G0W0@ωB97X-D3(BJ)//ωB97X-D3(BJ) run on gaseous SiMe3Et, name: ethyltrimethylsilane (remark: not checked against measurements) finished: binding energy of the occupied level numbered 11 from the HOMO, degenerate sets counted once = 20.2 eV, binding energy of the occupied level numbered 12 from the HOMO, degenerate sets counted once = 22.0 eV, binding energy of the occupied level numbered 13 from the HOMO, degenerate sets counted once = 22.8 eV, binding energy of the occupied level numbered 14 from the HOMO, degenerate sets counted once = 24.0 eV